Computed values

At the ωB97M-V//ωB97X-D3(BJ) level, the gas-phase electron-impact dissociative ionization CoCl$_3$ + e⁻ → Cl⁺ + CoCl$_2$ + 2e⁻ (remark: not checked against measurements) shows a thermochemical threshold at 0 K of 14.59 eV.
At the CCSD(T)//ωB97X-D3(BJ) level, the gas-phase ion-pair formation e⁻ + GeBrI → GeBr⁺ + I⁻ + e⁻ (remark: not checked against measurements) shows a thermochemical threshold at 0 K of 7.02 eV.
At the ωB97M-V//ωB97X-D3(BJ) level, the gas-phase dissociative ionization e⁻ + CoOI2 → CoOI + I⁺ + 2 e⁻ (remark: not checked against measurements; includes a large, rough spin-orbit shift; a ground state's spin is unsure) shows a thermochemical threshold at 0 K of 10.93 eV.
At the CCSD(T)//ωB97X-D3(BJ) level, the F⁻ + Si(OH)$_2$⁺ ion-pair channel of gas-phase SiF(OH)$_2$ under electron impact (remark: not checked against measurements) shows a thermochemical threshold at 0 K of 10.34 eV.
According to r2SCAN-D4//ωB97X-D3(BJ), the gas-phase dissociative ionization e⁻ + Mo(iPrCp)2 → Mo(iPrCp) + iPrCp⁺ (rearranged) + 2 e⁻ (remark: not checked against measurements) has a thermochemical threshold at 0 K of 12.25 eV.
According to PBE0-D3(BJ)//ωB97X-D3(BJ), Cl-atom loss on electron ionization of gaseous RuCl2Br (products: RuClBr⁺ + Cl + 2 e⁻) (remark: not checked against measurements) has a thermochemical threshold at 0 K of 11.97 eV.
According to PBE0-D3(BJ)//ωB97X-D3(BJ), the ion-pair process e⁻ + Mo(CO)5(OH2) → [Mo(CO)5]⁻ + [H2O]⁺ + e⁻ (gas phase) (remark: not checked against measurements) has a thermochemical threshold at 0 K of 11.15 eV.
At the CCSD(T)//ωB97X-D3(BJ) level, the gas-phase dissociative ionization e⁻ + Si(nPr) → Si + nPr⁺ (rearranged) + 2 e⁻ (remark: not checked against measurements) shows a thermochemical threshold at 0 K of 10.09 eV.
According to ωB97M-V//ωB97X-D3(BJ), Hf(NCO)(g) + e⁻ → Hf(g) + NCO⁻(g) (remark: not checked against measurements; an atom's spin-orbit lowering may be too small) has a thermochemical threshold at 0 K of 1.75 eV.
According to PBE0-D3(BJ)//ωB97X-D3(BJ), the gas-phase ion-pair formation e⁻ + CrO2Me2 → Cr(O)Me2⁺ + O⁻ + e⁻ (remark: not checked against measurements; the double hybrid and the other functionals disagree) has a thermochemical threshold at 0 K of 11.90 eV.
At the B2GP-PLYP-D3(BJ)//ωB97X-D3(BJ) level, the gas-phase DEA channel SnCl$_3$(NCO) + e⁻ → SnCl$_3$ + NCO⁻ (remark: not checked against measurements) shows a thermochemical threshold at 0 K of 0.00 eV.
According to ωB97M-V//ωB97X-D3(BJ), the gas-phase dissociative electron attachment e⁻ + SbCl2(OEt) → SbCl2⁻ + OEt (remark: not checked against measurements; a ground state's spin is unsure; a structure keeps a stray imaginary mode) has a thermochemical threshold at 0 K of 1.16 eV.